Computed values

We ran r2SCAN on Cu substituting for Al at the Σ3 (112)[1-10] symmetric tilt grain boundary in CsCl-type IrAl (substituting for Al 1.3 Å from the boundary plane, one solute atom per 0.88 nm²) (remark: not checked against measurements) and found that its segregation energy from a substitutional site in bulk IrAl (negative if bound) is -0.13 eV.